Within DFT (r2SCAN), Mn2FeAlO6 in P1 is found to have a Curie temperature (Tc) of 262 K, a mean-field ordering temperature of 443 K, a Weiss temperature of -384 K, a magnon bandwidth W of 61 meV, a magnon stiffness constant D of 238 meV Å² and an A_exch of 2.9 pJ/m.
Within DFT (r2SCAN), Pd8Au2Ge in C2/m is found to have an EFG tensor eigenvalue Vzz for Au of -1.69 ×10²¹ V/m², an Au-site field-gradient asymmetry parameter of 0.18, an unsigned quadrupole coupling constant (QCC) of Au of 22.4 MHz and a maximum gold nuclear quadrupole resonance (NQR) frequency of 11.2 MHz.
melt-quenched amorphous Ni0.51Ta0.49 was studied in DFT (r2SCAN) (remark: a learned potential made the glass), where its Young modulus equals 129.401 GPa.
Within r2SCAN+rVV10, LaCuOS (001) [P4/nmm] on top of HfSiO4 (100) [I41/amd] is found to have an interfacial work of separation of 0.66 J/m2 and a dipole potential step across the interface of 1.09 eV.
A substitutional chromium impurity at the tin site in BaZn3Sn4O12 in Im-3 (at the defect's most favorable μ limit) was studied in r2SCAN with HSE06 band edges, where its defect formation energy at mid-gap equals 1.30 eV.
Ni2Pt2Cu3 in C2/m was studied in DFT (r2SCAN), where its Ni-site field-gradient asymmetry parameter equals 0.39, its EFG tensor eigenvalue Vzz for Pt equals 4.34 ×10²¹ V/m² and its Pt-site field-gradient asymmetry parameter equals 0.80.
La2IrPt3Ge4 in P-4m2 was studied in DFT (r2SCAN), where its unsigned quadrupole coupling constant (QCC) of Ir equals 257 MHz and its maximum iridium nuclear quadrupole resonance (NQR) frequency equals 128 MHz.
Within DFT (r2SCAN), Pt6AuZn5 in Immm is found to have an EFG tensor eigenvalue Vzz for Au of -8.05 ×10²¹ V/m², an Au-site field-gradient asymmetry parameter of 0.12, an unsigned quadrupole coupling constant (QCC) of Au of 107 MHz and a maximum gold nuclear quadrupole resonance (NQR) frequency of 53.4 MHz.
Within r2SCAN + spin-orbit coupling, CoNi3Pd4 in C2/m is found to have a MCA constant of 0.21 MJ/m³, a magnetic anisotropy energy (MAE) of 0.035 meV per magnetic atom and an anisotropy field of 0.78 T.
Re2SbO6 in C2/c was studied in HSE06 + spin-orbit coupling, where its Seebeck coeff. (intrinsic, 3rd most conductive direction, 600 K) equals 13 μV K⁻¹ and its Seebeck coeff. (intrinsic, 3rd most conductive direction, 900 K) equals 19 μV K⁻¹.
Within r2SCAN + spin-orbit coupling, Zr2FePd9 in P4/mmm is found to have a MCA constant of 0.035 MJ/m³ and a magnetic anisotropy energy (MAE) of 0.041 meV per magnetic atom.
The 193Ir Mössbauer spectrum of La2Ir2Al in C2/c was studied in DFT (r2SCAN), where its Ir quadrupole splitting equals 6.24 mm/s, its EFG tensor eigenvalue Vzz for Ir equals 36.3 ×10²¹ V/m² and its Ir-site field-gradient asymmetry parameter equals 0.85.
Experimentally, La2Ti2O7 (P21) has a band gap of 3.8 eV (monoclinic perovskite). layered perovskite La2Ti2O7 in P21 (geometry optimized with r2SCAN) was studied in evGW0, where its theoretical minimum direct band gap equals 5.08 eV.
Within DFT (r2SCAN), K2ScSi4O10F in I4/m (300 K) is found to have a lattice thermal conductivity κL in the a direction of 1.8 W/(m K) and a lattice thermal conductivity along [010] of 1.8 W/(m K).
Conduction electrons in Ba3Bi2Te2S4 in R-3m was studied in r2SCAN + spin-orbit coupling (remark: The undoped crystal's own electrons and holes change the coefficient by 10 μV/K or more up to 10¹⁸ per cm³ at 600 K and up to 10¹⁹ at 900 K, and the second set's often at heavier doping and lower temperature too. Those values hang on the gap, and on giving electrons and holes the same relaxation time. r2SCAN usually makes a gap too narrow. HSE06 gives these bands a gap of 0.33 eV), where its highest power factor normalised by the relaxation time at 300 K equals 2.3 ×10¹⁰ W/(m K² s), its highest power factor normalised by the relaxation time at 600 K equals 5.1 ×10¹⁰ W/(m K² s) and its highest power factor normalised by the relaxation time at 900 K equals 8.6 ×10¹⁰ W/(m K² s).
CsBiHgCl6 in P312 was studied in r2SCAN+rVV10, where its EFG tensor eigenvalue Vzz for Bi equals -0.061 ×10²¹ V/m².
Within DFT (r2SCAN), Ba5SrPd in Immm is found to have an avg. Bader charge (Ba) of 0.49 e, an avg. Bader charge (Sr) of -0.63 e and an avg. Bader charge (Pd) of -1.84 e.
Nb6Cr5Mn in Immm was studied in DFT (r2SCAN), where its Curie temperature (Tc) equals 418 K and its magnon bandwidth W equals 594 meV.
Within DFT (r2SCAN), SrAuZnGe2 in I-4m2 is found to have an EFG tensor eigenvalue Vzz for Au of -9.36 ×10²¹ V/m², an Au-site field-gradient asymmetry parameter of 0.00, an unsigned quadrupole coupling constant (QCC) of Au of 124 MHz and a maximum gold nuclear quadrupole resonance (NQR) frequency of 61.9 MHz.
Within r2SCAN+rVV10, RbCdAuSe2 in Cmme is found to have a Rb-site field-gradient asymmetry parameter of 0.05.
InAlIrO6 in P-31c was studied in r2SCAN + spin-orbit coupling, where its orbital moment μL of Ir for spins parallel to [0.19 0 1] equals -0.020 μ_B, its orbital moment μL of O for spins parallel to [0.19 0 1] equals 0.011 μ_B, its Ir orbital moment for magnetization along [120] equals 0.001 μ_B and its O orbital moment for magnetization along [120] equals 0.010 μ_B.
Within r2SCAN + spin-orbit coupling, PbMnO(BO3) in Pnma is found to have an orbital magnetic moment of manganese with spins along the a axis of -0.018 μ_B and an orbital magnetic moment of manganese with spins along the b axis of -0.012 μ_B.
Within r2SCAN+rVV10 with HSE06 band edges, Fm-3m LaN(100) on P-4m2 AlInAs2(001) [zincblende (100)] (remark: this method missed its lab check) is found to have a VBO (LaN − AlInAs2) of -0.50 eV and a CBO (LaN − AlInAs2) of -1.29 eV.
NaNi(SO4)2 in C2/m was studied in hybrid DFT (HSE06), where its theoretical Eg equals 0.86 eV.
Within r2SCAN + spin-orbit coupling, holes in Sr7W4O19 in C2/m (remark: The holes are so heavy that they may hop rather than move in bands, which the calculation assumes) is found to have a highest power factor normalised by the relaxation time at 300 K of 7.1 ×10¹⁰ W/(m K² s) and a highest power factor normalised by the relaxation time at 600 K of 8.2 ×10¹⁰ W/(m K² s).
La2Pd3AuSn4 in P-4m2 was studied in DFT (r2SCAN), where its EFG tensor eigenvalue Vzz for Au equals -6.77 ×10²¹ V/m² and its Au-site field-gradient asymmetry parameter equals 0.00.
Within DFT (r2SCAN), Mn2Co2RhIrAl2 in P-4m2 is found to have an EFG tensor eigenvalue Vzz for Mn of -0.29 ×10²¹ V/m².
When AgGaS2 (I-42d) is measured, the band gap is 2.7 eV (chalcopyrite, 298 K). Within G₀W₀@HSE06, tetragonal AgGaS2 (geometry optimized with r2SCAN) is found to have a theoretical minimum direct band gap of 2.85 eV.
Mg2FeRuO6 in R3 was studied in r2SCAN+U, where its rms vibrational amplitude of magnesium along a single axis at T = 298 K equals 0.071 angstrom, its rms vibrational amplitude of iron along a single axis at T = 298 K equals 0.063 angstrom, its rms vibrational amplitude of ruthenium along a single axis at T = 298 K equals 0.052 angstrom and its rms vibrational amplitude of oxygen along a single axis at T = 298 K equals 0.070 angstrom.
Within DFT (r2SCAN), CaHfSi2O7 in C2 is found to have an rms vibrational amplitude of calcium along a single axis at T = 298 K of 0.103 angstrom, an rms vibrational amplitude of hafnium along a single axis at T = 298 K of 0.058 angstrom, an rms vibrational amplitude of silicon along a single axis at T = 298 K of 0.062 angstrom and an rms vibrational amplitude of oxygen along a single axis at T = 298 K of 0.086 angstrom.
Co3S8 in R-3 was studied in hybrid DFT (HSE06), where its theoretical Eg equals 0.45 eV.
The 197Au Mössbauer spectrum of LaNiAuGe2 in P4/nmm was studied in DFT (r2SCAN), where its Au quadrupole splitting equals -1.12 mm/s, its EFG tensor eigenvalue Vzz for Au equals -10.5 ×10²¹ V/m² and its Au-site field-gradient asymmetry parameter equals 0.00.